Computed values

crystal	system	functional	result
gaseous Ir(CH2CHCHCH2)I	-	ωB97X-D3(BJ)	molecular dipole moment 4.28 D
gaseous Ir(Me-amd)(C2H5)I(CO)2	Me-amd: N,N'-dimethylacetamidinate	ωB97X-D3(BJ)	molecular dipole moment 4.99 D
gaseous CoCp(PMe3)	name: (cyclopentadienyl)(trimethylphosphine)cobalt	ωB97M-V without VV10//ωB97X-D3(BJ)	molecular dipole moment 4.21 D
gaseous Ti(NH2)Br3	-	ωB97X-D3(BJ)	molecular dipole moment 3.05 D
gaseous SiCl(CH3)(NH2)2	-	ωB97X-D3(BJ)	molecular dipole moment 2.16 D
gaseous C10H14GeN2 (SMILES CC(C)(C)[N]1[Ge][NH]c2ccccc21)	from the crystal with space group P-1, 16 formula units per primitive cell	rev-vdW-DF2	molecular dipole moment 0.97 D; mean r(Ge–N) 1.888 angstrom
gaseous Sn(N(CH3)2)(CH3)3	-	ωB97X-D3(BJ)	molecular dipole moment 0.98 D
gaseous PtO(acac)2	acac: acetylacetonate	ωB97X-D3(BJ)	molecular dipole moment 6.17 D